{"compound": "Mg2SnSe4", "space_group": "Cmc21", "method": "HSE06", "calculated bandgap [eV]": 0.8}
{"compound": "NbRuCoAl", "space_group": "Pmmm", "method": "LDA", "E_form [eV atom⁻¹]": -0.4}